crystal, space group, system, method, remark, result
cubic potassium metaniobate, -, "+2% biaxial strain in the (001) plane, other dimensions held", GW (G0W0 from LDA), -, calculated smallest direct gap 3.165 eV
Al2NP, "R3m, no. 160", "+2.4% biaxial strain in the (0001) plane, other dimensions held", PET-OMat-S+D3(BJ) (machine-learned potential), without LO-TO splitting, highest optical phonon frequency at Γ 627 cm-1